First-principles data

With r2SCAN, we obtain for BaBC₃N₃ (R3̄c, no. 167) a net magnetic moment μ of 0.00 μB/atom.